anatase (TiO2), yttrium substituting for titanium (Y_Ti), site fraction 1/18 / vdW-DF-cx / M_tot per cell: 1 Bohr magnetons / largest local magnetic moment (spin contribution): 0.176 Bohr magnetons
SrRhF6 in R-3m, no. 166, neutral hydrogen at an interstitial site (H_i), supercell of 24 atoms / HISS / M_tot per cell: 2 Bohr magnetons / largest local magnetic moment (spin contribution): 0.720 Bohr magnetons
monoclinic As2Te3, molybdenum substituting for arsenic (Mo_As) (6-fold site), Mo doping level: 12.5% / rev-vdW-DF2 (remark: doubtful: the moment doesn't fit the electron count, so bands are partly filled on this k-mesh) / M_tot per cell: 2.781 Bohr magnetons / largest local magnetic moment (spin contribution): 1.834 Bohr magnetons
In5Ga2As7 in R3m, no. 160, neutral arsenic vacancy defect (Vac_As) (site 3 of 7), supercell of 42 atoms / r²SCAN (remark: doubtful: the moment doesn't fit the electron count, so bands are partly filled on this k-mesh) / M_tot per cell: 0.556 Bohr magnetons / largest local magnetic moment (spin contribution): 0.060 Bohr magnetons
Fe13Co2Pt in P4/mmm, no. 123 / HSE / M_tot per cell: 40.78 Bohr magnetons / largest local magnetic moment (spin contribution): 3.077 Bohr magnetons
Cs2NbSBr5 in I4mm, no. 107, bismuth substituting for sulfur (Bi_S), site fraction 1/4 / GGA-PBEsol / M_tot per cell: 1 Bohr magnetons / largest local magnetic moment (spin contribution): 0.213 Bohr magnetons
CdSiP2 in I-42d, Cr substituting for Cd, 1 in 10 / GGA-PBEsol / M_tot per cell: 4 Bohr magnetons / largest local magnetic moment (spin contribution): 3.152 Bohr magnetons
AgAlTe2 in I-42d, Ti substituting for Al, 1 in 8 / r2SCAN+rVV10 / M_tot per cell: 1 Bohr magnetons / largest local magnetic moment (spin contribution): 0.959 Bohr magnetons
delafossite CuGaO2 in R-3m, Rh substituting for Cu, 14.3% Rh / r²SCAN / M_tot per cell: 0.017 Bohr magnetons / largest local magnetic moment (spin contribution): 0.009 Bohr magnetons
MgMnTeO6 in P312, neutral O vacancy, 27-atom cell / r²SCAN (remark: not the ground state) / M_tot per cell: 9 Bohr magnetons / largest local magnetic moment (spin contribution): 2.804 Bohr magnetons
VCoGe in F-43m, no. 216, neutral germanium on the vanadium site (Ge_V), supercell of 24 atoms / OFR2 / M_tot per cell: 0.996 Bohr magnetons / largest local magnetic moment (spin contribution): 0.109 Bohr magnetons
delafossite CuAlO2 in R-3m, no. 166, cobalt substituting for copper (Co_Cu), site fraction 1/16 / GGA-PBEsol / M_tot per cell: 2 Bohr magnetons / largest local magnetic moment (spin contribution): 1.810 Bohr magnetons
Ga2S2Te in I41md, no. 109, antimony substituting for sulfur (Sb_S), site fraction 1/12 / LDA (remark: doubtful) / M_tot per cell: 0.279 Bohr magnetons / largest local magnetic moment (spin contribution): 0.048 Bohr magnetons
Y3CoAlS7 in P63, neutral Al-on-Y antisite, 24-atom cell / GGA-PBEsol / M_tot per cell: 2 Bohr magnetons / largest local magnetic moment (spin contribution): 1.139 Bohr magnetons
CaF2 in P-62m, no. 189, neutral calcium vacancy defect (Vac_Ca) (site 2 of 2), supercell of 27 atoms / WC / M_tot per cell: 2 Bohr magnetons / largest local magnetic moment (spin contribution): 0.298 Bohr magnetons
Li4OsH6 in R-3c, no. 167, iridium substituting for osmium (Ir_Os), site fraction 1/4 / optB88-vdW (remark: doubtful) / M_tot per cell: 0.357 Bohr magnetons / largest local magnetic moment (spin contribution): 0.057 Bohr magnetons
LiInSi2O6 pyroxene, tin substituting for indium (Sn_In), site fraction 1/4 / r2SCAN+rVV10 / M_tot per cell: 1 Bohr magnetons / largest local magnetic moment (spin contribution): 0.228 Bohr magnetons
bixbyite In2O3 in Ia-3, no. 206, silver substituting for indium (Ag_In) (site 1 of 2), site fraction 1/16 / r²SCAN / M_tot per cell: 2 Bohr magnetons / largest local magnetic moment (spin contribution): 0.756 Bohr magnetons
Be2ZnTe3 in Cc, neutral Be vacancy (site 2 of 2), 36-atom cell / GGA-PBEsol (remark: doubtful: the moment doesn't fit the electron count, so bands are partly filled on this k-mesh) / M_tot per cell: 0.505 Bohr magnetons / largest local magnetic moment (spin contribution): 0.046 Bohr magnetons
corundum-type Ga2O3, rhenium substituting for gallium (Re_Ga), site fraction 1/16 / GGA-PBEsol (remark: doubtful: the moment doesn't fit the electron count, so bands are partly filled on this k-mesh) / M_tot per cell: 2.518 Bohr magnetons / largest local magnetic moment (spin contribution): 1.375 Bohr magnetons
TiNbFe4 in F-43m, Cu substituting for Fe, 1 in 16 / LDA (remark: doubtful: the result may owe much to the strain of another method's geometry) / M_tot per cell: 16.12 Bohr magnetons / largest local magnetic moment (spin contribution): 1.377 Bohr magnetons
α-NiMoO4 in C2/m, Na substituting for Mo (site 2 of 2), 1 in 4 / r²SCAN / M_tot per cell: 7 Bohr magnetons / largest local magnetic moment (spin contribution): 1.651 Bohr magnetons
Cs2AgCl3 in Pnma, neutral H interstitial, 48-atom cell / BEEF-vdW / M_tot per cell: 1 Bohr magnetons / largest local magnetic moment (spin contribution): 0.280 Bohr magnetons
α-AgGaO2 in R-3m, Cr substituting for Ga, 14.3% Cr / GGA-PBEsol / M_tot per cell: 3 Bohr magnetons
Mg5VO6 in C2/m, no. 12, sulfur substituting for oxygen (S_O) (site 2 of 2), site fraction 1/18 / r2SCAN+D3(BJ) / M_tot per cell: 9 Bohr magnetons / largest local magnetic moment (spin contribution): 2.384 Bohr magnetons
LiBC4N4 in P-43m, no. 215, germanium substituting for boron (Ge_B), site fraction 1/4 / r²SCAN / M_tot per cell: 1 Bohr magnetons / largest local magnetic moment (spin contribution): 0.044 Bohr magnetons
Mg2C3 in C2/m, no. 12, tungsten substituting for magnesium (W_Mg), site fraction 1/16 / LDA (remark: doubtful: the moment doesn't fit the electron count, so bands are partly filled on this k-mesh) / M_tot per cell: 0.891 Bohr magnetons / largest local magnetic moment (spin contribution): 0.598 Bohr magnetons
Ga2AlP3 in P-4m2, no. 115, neutral gallium vacancy defect (Vac_Ga) (site 2 of 3), supercell of 48 atoms / LDA (remark: doubtful) / M_tot per cell: 0.000 Bohr magnetons / largest local magnetic moment (spin contribution): 0.000 Bohr magnetons
CaAg5F8 in I-4, Cu substituting for Ag (4-fold site), 1 in 10 / GGA-PBEsol (remark: doubtful) / M_tot per cell: 0.011 Bohr magnetons / spin polarization P close to the Fermi level: 1.98 %
LaNiO3 in R-3c, Ru substituting for Ni, 12.5% Ru / HSEsol / M_tot per cell: 12 Bohr magnetons / largest local magnetic moment (spin contribution): 1.800 Bohr magnetons
delafossite ScCuO2 in R-3m, no. 166, silver substituting for scandium (Ag_Sc), Ag doping level: 14.3% / GGA-PBEsol / M_tot per cell: 2 Bohr magnetons / largest local magnetic moment (spin contribution): 0.446 Bohr magnetons
Li4NpO5 in I4/m, no. 87, neutral lithium interstitial (Li_i), supercell of 30 atoms / r²SCAN / M_tot per cell: 4 Bohr magnetons / largest local magnetic moment (spin contribution): 1.734 Bohr magnetons